- Sr-In-Sn compound SrInSn (P6_3mc): PBE, from the Fermi surface mean plasma frequency 3.25 eV
- Nb5B8Cl2 (Immm): r2SCAN+rVV10, from the Fermi surface mean plasma frequency 4.60 eV